Calculations on a neutral vacant Sn site (VSn) in Sn2ZnMg3O8 [Imm2, no. 44] (28-atom cell, from the pure elements) with r2SCAN+D3(BJ) yield a formation energy of 11.2 eV.
With PET-OMAD-S (machine-learned potential), we obtain for a neutral vacant Al site (VAl) in AlPtY2 [P4/mmm, no. 123] (32-atom cell, from the pure elements) a formation energy of 1.1 eV.
Calculations on a neutral Sc vacancy in ScPt4Al3 [R-3m] (32-atom cell, from the pure elements) with PET-OMat-S (machine-learned potential) yield a formation energy of 3.4 eV.
Calculations on a neutral vacant Nb site (VNb) in NbS2F2 [P-1, no. 2] (30-atom cell, from the pure elements) with HSE06+D3(BJ) (remark: doubtful: it includes the strain energy of another functional's geometry) yield a formation energy of 6.1 eV.